Simulation summary

At the r2SCAN level, Li₂CuAsS₄ in I4̄2m, no. 121 shows a length of lattice vector a of 5.266 angstrom and a c-axis lattice parameter of 11.09 angstrom.
According to LDA+U+SOC, the (0001) surface of Li2NiO2 in P-3m1 (9.9 Å film) has a maximum site-projected spin moment of 1.673 μB and a highest atom-resolved orbital moment m_L in absolute value of 0.213 μB.
At the r2SCAN+D3(BJ)+SOC level, Sc₆Ir₅Pt in Cmmm, no. 65 shows a density of electronic states g(E) within roughly 0.4 eV on either side of the Fermi level of 0.318 states/eV per atom.
According to HISS, a (101̄0)-oriented ordered W₀.₆₂₅Mo₀.₃₇₅ surface in R32, no. 155 (8.2 Å film) has an electron work function of 4.51 eV.
At the HSE06 level, a (010)-oriented Sc₆NiGa₅ surface in Cmmm, no. 65 (6.9 Å film) (remark: doubtful: it includes the strain energy of another functional's geometry) shows a surface energy σ of 1.23 J m-2.
At the r2SCAN+SOC level, Mg at the Bi position (MgBi) in SrPd₂Bi in R3̄m, no. 166 (1 in 8) (remark: doubtful) shows a density of electronic states g(E) within roughly 0.4 eV on either side of the Fermi level of 0.437 states/eV per atom.
According to vdW-DF-cx, AlAsO4 in Cmmm has a m_h* (harmonic average over directions) of 1.241 m0.
According to Hartree-Fock, Al at the Mn position (AlMn) (site 2 of 2) in MnBi₂S₄ in P1̄, no. 2 (1 in 4) (remark: not the ground state) has a computed largest spacing between adjacent energy levels near the Fermi level of 3.528 eV and a computed highest occupied to lowest unoccupied eigenvalue gap of 0.000 eV.
According to r2SCAN, Ir at the Ti position (IrTi) in NiAs-type titanium monoselenide (1 in 18) (remark: doubtful: the cells may differ in a second way, such as a distortion that only some of them made, so their differences needn't come from the stated change) has a density of electronic states g(E) within roughly 0.4 eV on either side of the Fermi level of 0.728 states/eV per atom.
According to PBEsol, the (110) surface of WRh in P4/mmm (5.8 Å film) has a density of electronic states g(E) within roughly 0.2 eV on either side of the Fermi level of 1.082 states/eV per atom.
According to LDA, a (112̄0)-oriented CaPtAs surface in P6̄m2, no. 187 (4.2 Å film) has an electron work function of 3.85 eV.
According to r2SCAN+SOC, the (001) surface of CrNi4 in I4/m (3.4 Å film) has an electron work function of 4.54 eV.
At the PBEsol level, a neutral Ti self-interstitial (Tiᵢ) in Ti₃AgS₆ in P3̄1c, no. 163 (40-atom cell, from the pure elements) shows a defect formation enthalpy ΔH_f of -1.72 eV.
According to N12-SX, a (112̄0)-oriented ordered Mg₀.₈Zn₀.₂Se surface in R3m, no. 160 (6.2 Å film) has a computed minimum vertical band gap of 3.537 eV.
At the GW (G₀W₀@r2SCAN) level, InAl3N4 in Cmmm shows a computed largest spacing between adjacent energy levels near the Fermi level of 4.551 eV and a computed highest occupied to lowest unoccupied eigenvalue gap of 4.551 eV.
According to rev-vdW-DF2, Pd₂CuAgBr₁₂ in C2/m, no. 12 has a density of electronic states g(E) within roughly 0.4 eV on either side of the Fermi level of 0.527 states/eV per atom and a ΔE_mix vs. C2/m PdCuBr₆ and C2/m PdAgBr₆ of 1.651 meV per atom.
At the HSE06 level, neutral Y on the Pd site (YPd) (next to 8 Au and 4 Pd) in YPd₃Au₄ in C2/m, no. 12 (32-atom cell) shows a density of electronic states g(E) within roughly 0.4 eV on either side of the Fermi level of 0.320 states/eV per atom.
At the HSE03 level, a (112̄0)-oriented RhCoCu₂Al₆ surface in P3m1, no. 156 (6.1 Å film) shows a density of electronic states g(E) within roughly 0.2 eV on either side of the Fermi level of 0.486 states/eV per atom.
At the LDA level, SrPdCuGe₂ in I4̄m2, no. 119 shows a density of electronic states g(E) within roughly 0.2 eV on either side of the Fermi level of 0.483 states/eV per atom.
According to PBEsol, a (010)-oriented Ni₂AuAgSn₄ surface in C2/m, no. 12 (8.2 Å film) has a surface energy σ of 1.11 J m-2.
According to r2SCAN, neutral Ga on the Pt site (GaPt) in Ir₃PtGa₄ in P4/mmm, no. 123 (32-atom cell) has an avg. 1NN radial relaxation around the defect (+ outward, − inward) of 0.054 angstrom and a maximum displacement of a host atom from its unrelaxed position of 0.200 angstrom.
According to PBEsol, a (101̄0)-oriented α-lithium iodate surface (14.0 Å film) has an ionization potential of 6.51 eV.
According to MACE-MPA-0 (machine-learned potential), Zr3Pt2PdAlIn2 in Amm2 has an atomic volume of 19.2 Å³/atom.
At the PBEsol level, Mn at the Cr position (MnCr) (next to 8 Au and 4 Cr) in Cr₃Au₅ in Cmmm, no. 65 (1 in 12) (remark: not the ground state) shows an energy of substitution of -0.61 eV.